DFT results

* magnesium aluminum oxide spinel (Fd-3m), bismuth-for-magnesium substitution (Bi_{Mg}): DD-RSH-CAM minimum Bi–O interatomic distance in charge state 0 2.12 Å, bismuth displacement from the lattice site in the 0 charge state 0.32 Å, minimum Bi–O interatomic distance in charge state -1 2.15 Å, bismuth displacement from the lattice site in the -1 charge state 0.46 Å
* wurtzite BeO (P63mc), Bi on Be's site: DD-RSH-CAM minimum Bi–O interatomic distance in charge state +3 1.92 Å, bismuth displacement from the lattice site in the +3 charge state 0.16 Å, minimum Bi–O interatomic distance in charge state +2 2.01 Å, bismuth displacement from the lattice site in the +2 charge state 0.03 Å, minimum Bi–O interatomic distance in charge state +1 2.09 Å, bismuth displacement from the lattice site in the +1 charge state 0.02 Å